Calculations on a neutral nickel vacancy in ZrCo3Ni3Ge6 (space group P31m) (39-atom supercell) with TASK yield a density of states within about 0.4 eV of the Fermi level of 0.566 states/eV per atom.
Calculations on Ca substituting for Ba in Ba2Nb5O9 (space group P4/mmm) (1 in 4) with DFT-r2SCAN yield a substitution energy of 0.93 eV.
With DFT-r2SCAN, we obtain for a neutral zirconium antisite on the iridium site in Zr2IrPtSi2 (space group Pmn2_1) (24-atom supercell, referenced to the pure elements) a formation energy of 2.38 eV.
With DFT-r2SCAN, we obtain for a substitutional antimony impurity at the niobium site in Ta4NbCN4 (space group P3m1) (1 in every 4 substituted) a lattice constant a of 2.966 Å, a lattice constant c of 14.52 Å, a mean distance from the doped site to its 6 nearest neighbours of 2.424 Å and a change in volume per atom of 1.379 %.
Calculations on NiAsO4 (100) (space group I4_1md) (t_film = 9.3 Å) with DFT-PBEsol yield a largest spin moment on one atom of 0.791 μB.
Calculations on ZrIrPdAl (110) (space group F-43m) (t_film = 4.5 Å) with DFT-r2SCAN yield a surface energy of 1.56 J/m2.
Calculations on the (10-10) surface of Ta2Ni3Ge (space group P63/mmc) (4.2 Å film) with HSE12 yield a work function of 4.06 eV.
Calculations on Pd2NiF8 (100) (space group C2/m) (t_film = 8.9 Å) with DFT-r2SCAN (remark: not the ground state; doubtful) yield a spin polarisation near the Fermi level of 21.96 %.
With DFT-PBEsol, we obtain for Ca3Ni2O6 (space group I4/mmm) a net magnetic moment of 0.15 μB/atom.
With PBEsol+DMFT, we obtain for Pb2TiNbO6 (space group P4/mmm) a largest lasting moment of a d shell in the paramagnet of 0.174 μB and a largest instantaneous moment of a d shell of 1.461 μB.
With HSE06+D3(BJ), we obtain for SnGeO3 (space group Cmcm) a calculated band gap of 1.33 eV.
Calculations on Si2GeO6 (space group Cm) with DFT-PBEsol yield a volume of 8.8 Å³/atom.
Calculations on YIrSi (010) (space group Pnma) (t_film = 4.2 Å) with r2SCAN+SOC yield a density of states within about 0.2 eV of the Fermi level of 0.689 states/eV per atom.
Calculations on NbIrCo (space group Cmcm) with DFT-PBEsol yield a density of states within about 0.4 eV of the Fermi level of 0.706 states/eV per atom.
Calculations on a neutral chlorine vacancy in NbSe2ICl (space group P-1) (30-atom supercell, referenced to the pure elements) with r2SCAN+D3(BJ) yield a formation energy of 2.98 eV.
With DFT-r2SCAN, we obtain for MgCdZn8Te10 (space group P1) a lattice constant a of 4.377 Å, a lattice constant b of 7.563 Å and a lattice constant c of 18.13 Å.
With HSEsol, we obtain for Co2Pd2Ni (110) (space group I4mm) (t_film = 5.5 Å) a work function of 4.67 eV.
With DFT-HSE06, we obtain for a neutral germanium antisite on the tin site (next to 2 Ge and 2 Si) in Si5Ge3Sn2 (space group Imm2) (30-atom supercell, referenced to the pure elements) (remark: doubtful: it includes the strain energy of another functional's geometry) a formation energy of -0.29 eV.
Calculations on the (110) surface of Sc3RuAg2 (space group P4/mmm) (6.9 Å film) with DFT-HSE06 yield a work function of 3.60 eV.
With r2SCAN+D3(BJ)-ATM, we obtain for the (100) surface of SrSeO4 (space group Cmcm) (11.2 Å film) a surface energy of 0.39 J/m2.
With r2SCAN+SOC, we obtain for a neutral platinum antisite on the palladium site in PtPdIn (space group C2/m) (36-atom supercell, referenced to the pure elements) (remark: doubtful: it includes the strain energy of another functional's geometry) a formation energy of 0.21 eV.
With MACE-MPA-0 (machine-learned potential), we obtain for Mn2Co2Ni5 (space group C2/m) a formation energy of -0.03 eV/atom.
Calculations on a neutral O interstitial in SrPd2ZnGa (space group I-4m2) (25-atom cell) with DFT-HSE06 yield a density of states within about 0.4 eV of the Fermi level of 0.326 states/eV per atom.
With DFT-r2SCAN, we obtain for La2Au2Ga (100) (space group P4/mbm) (t_film = 15.7 Å) a density of states within about 0.2 eV of the Fermi level of 0.803 states/eV per atom.